Simulation summary

Within PBEsol, CaMgSe2 (R-3m) is found to have an atomic volume of 23 Å^3/atom. Within HSE06, cubic MnIn$_{4}$ (Im$\bar{3}$m, No. 229) is found to have an atomic volume of 26 Å^3/atom. Sc5Rh (C2/m) was studied in PBEsol, where its atomic volume equals 21 Å^3/atom. BaSrTe2O6 (R-3) was studied in r²SCAN+D4, where its atomic volume equals 19 Å^3/atom. Within PET-OMat-S (machine-learned potential), rhombohedral Cu$_{3}$Pt (R$\bar{3}$m, No. 166) is found to have an atomic volume of 13 Å^3/atom. Within TM, Hf2ZrTiN4 (P-6m2) is found to have an atomic volume of 11 Å^3/atom. hexagonal sodium indate (P6$_{3}$/mmc, No. 194) was studied in PBEsol, where its atomic volume equals 13 Å^3/atom. tetragonal W$_{2}$RuPt (P4/mmm, No. 123) was studied in PET-MAD-S 1.6 (machine-learned potential), where its atomic volume equals 15 Å^3/atom.